- Rh (Fm-3m), in shear on (001) along [100], other stresses relaxed: r2SCAN length of the most stretched Rh–Rh bond at 14% shear strain 2.944 Å, length of the most stretched Rh–Rh bond at 15.8% shear strain 2.988 Å, length of the most stretched Rh–Rh bond at 17.5% shear strain 3.036 Å